formula & symmetry & case & method & result \\
\hline
Mg$_2$AuZn$_3$ intermetallic & R$\bar{3}$m, #166 & - & HSE06 & electronic DOS in a window of about ±0.2 eV centered on the Fermi energy 0.200 states/eV per atom \\
TaRh$_2$Zn intermetallic & P4/mmm, #123 & - & LDA (VWN) & electronic DOS in a window of about ±0.2 eV centered on the Fermi energy 0.775 states/eV per atom; Fermi velocity averaged over the Fermi surface 4.342 10⁵ m/s \\
TiCr$_5$ intermetallic & C2/m, #12 & - & HSE06 & electronic DOS in a window of about ±0.2 eV centered on the Fermi energy 0.450 states/eV per atom; Voigt–Reuss–Hill shear modulus 85.53 GPa; Hill Young's modulus E$_H$ 230.3 GPa; Hill-averaged Poisson ratio 0.346; polycrystalline longitudinal sound velocity 7.103 km/s; transverse acoustic velocity v$_T$ in polycrystalline form 3.445 km/s \\
Cu$_3$In intermetallic & I4/mmm, #139 & on the lattice of Cu3Al & HSE12 & electronic DOS in a window of about ±0.2 eV centered on the Fermi energy 0.204 states/eV per atom; Fermi velocity averaged over the Fermi surface 15.87 10⁵ m/s \\